Simulation summary

Task: estimate the ωB97M-V//r2SCAN+rVV10 result for the reaction O-H* + Ru(tmm)(CO)3 → O-Ru(CO)3(tmm·H)* (Ru(tmm)(CO)3 = tricarbonyl(trimethylenemethane)ruthenium) on aminated m-HfO2(001) with 3.8 bridging NH2/nm² and 3.8 bridging OH/nm² (1.06 nm² cell) (remark: r2SCAN+rVV10 missed its lab check on barriers; a lower path may exist; a lower, reacted state exists; crowded by its periodic images; the slab has a lower form).
Answer: surface reaction barrier starting from the adsorbed state 2.77 eV